Calculated properties

Task: estimate the HSE12 result for a thin film exposing the (100) face of Cs2MoOF5 (approximately 10 Å thick, {110} in cubic notation, with chlorine replacing the outermost fluorine).
Answer: computed band gap 3.50 eV

Task: estimate the r²SCAN result for Hf4Cu4Ge2Si2Bi3Sb in Fmm2.
Answer: atomic volume 19.1 Å³ per atom

Task: estimate the HSE06 result for rhombohedral perovskite potassium metaniobate.
Answer: a-axis lattice constant 5.666 Å and c lattice constant 6.972 Å

Q: What does r²SCAN give for the (100) surface of Hf3CSb in Cmcm (3.5 Å film)?
A: The specific surface energy is 2.00 J m⁻².

Q: What does rVV10 give for monoclinic ordered Hf0.5Zr0.5S0.5Se1.5 in Cm (remark: without LO-TO splitting)?
A: The ω_max(Γ) is 284 1/cm.

Q: What does r2SCAN+rVV10 give for monoclinic CrAsS4 in C2/m (remark: doubtful)?
A: The directional harmonic mean hole mass ⟨1/m_h*⟩⁻¹ is 1.511 mₑ.

Task: estimate the MS-PBEl result for a (101)-oriented tetragonal Ti4Fe surface in I4/m (t_film = 11.0 Å).
Answer: density of electronic states g(E) within roughly 0.2 eV on either side of the Fermi level 1.058 states/eV per atom

Task: estimate the r2SCAN+D3(BJ) result for a (110)-oriented tetragonal Rh8Al surface in I4/mmm (t_film = 11.3 Å).
Answer: computed band gap 0.00 eV

Q: What does r²SCAN give for a Ca(Ba) center in tetragonal BaAuZn2Ga in I4mm (1 in every 5 substituted)?
A: The density of electronic states g(E) within roughly 0.4 eV on either side of the Fermi level is 0.442 states/eV per atom.

Task: estimate the LDA result for the (11-20) surface of BaPdO3 in P63mc (11.3 Å film).
Answer: ionization potential 4.91 eV

Task: estimate the LMBJ result for orthorhombic Pb4CdTeS4 in Immm (remark: doubtful).
Answer: m_e* 0.25 mₑ

Q: What does LDA give for a nanosheet of monoclinic Hf2ZrSe6 in C2/m (2-layer)?
A: The conduction band minimum below the vacuum level is 5.41 eV.